At the r²SCAN+rVV10 level, W3InTe3 (P63/m) shows an EFG Vzz (In) of 0.23 ×10²¹ V/m², an indium electric field gradient (EFG) asymmetry parameter of 0.00, an absolute value of eQV_zz/h at the indium nucleus of 4.26 MHz, a highest ν_NQR(In) of 0.710 MHz, an EFG Vzz (W) of -25.6 ×10²¹ V/m² and a tungsten electric field gradient (EFG) asymmetry parameter of 0.08.